DFT results

4H-SiC(000-1) with one H on each top C atom, after adsorbing 24.4 O per nm², 0.98 nm² surface cell | r2SCAN+rVV10 (remark: a rebuilt layer, which a real surface needn't reach; on the hexagonally stacked one of this polytype's two terraces; this method missed its lab check on level shifts) | ΔE_vac vs. the unmodified surface (referenced to the potential deep in the slab): 1.01 eV
initially unpassivated, dimerized germanium (100) in the buckled p(2×2) structure, after adsorbing 0.8 sulfur atoms per nm², 1.28 nm² surface cell | RPBE//r2SCAN+rVV10 (remark: r2SCAN+rVV10 missed its lab check on level shifts) | ΔE_vac vs. the unmodified surface (referenced to the potential deep in the slab): 0.24 eV
diamond(111), with one H on each top C atom, after adsorbing 2.3 O per nm², 0.88 nm² surface cell | RPBE//r2SCAN+rVV10 (remark: r2SCAN+rVV10 missed its lab check on level shifts) | ΔE_vac vs. the unmodified surface (referenced to the potential deep in the slab): 0.27 eV